Computed values

Formula & Symmetry & System & Functional & Remark & Result \\
\hline
rutile titanium dioxide & - & Mg dopant on a Ti site adjacent to a vacancy on the O sublattice, charge +1, spin 1/2, about C1 symmetry, nucleus: Ti with 6 O at 1.86 to 2.04 Å, 4.51 Å from the atom with the most spin & PBEsol on HSE06 geometries & this charge is never the stable one & A_iso(⁴⁷Ti) -0.18 MHz; ⁴⁷Ti anisotropic hyperfine coupling b (A∥ = a + 2b) -0.10 MHz; nuclear quadrupole coupling constant CQ of ⁴⁷Ti -20.5 MHz; integrated spin magnetization in the atom's Voronoi volume 0.000 electrons \\
monoclinic hafnia & - & Ba dopant on a Hf site adjacent to a Ti dopant on a Hf site, charge -3, spin 1/2, about C1 symmetry, nucleus: Ti with 6 O at 1.83 to 2.24 Å, part of the defect and with the most spin & DFT-HSE06 & transition-metal guests' couplings missed their lab check; much of the isotropic part may be the PAW potential's error; the orbital term is left out, and may be large & A_iso(⁴⁷Ti) 49.5 MHz \\
tetragonal SrTiO3 & I4/mcm & Au on Ti's site, charge -2, spin 1/2, about C1 symmetry, nucleus: Ti with 6 O at 1.82 to 2.07 Å, 3.9 Å from the atom with the most spin & PBEsol on HSE06 geometries & hardly checked against measurements for such a metal; this charge is never the stable one; some of the distortion may be the host's own & A_iso(⁴⁷Ti) -4.94 MHz; ⁴⁷Ti anisotropic hyperfine coupling b (A∥ = a + 2b) -1.47 MHz \\